Calculated properties

PBE+D3(BJ) gives a sheet of InGaSeTe [R3m] (1 layer) a cleavage energy of 0.33 J/m^2.